VTi$_3$N$_4$ [Pm-3m] by DFT (r2SCAN) → bulk modulus 289 GPa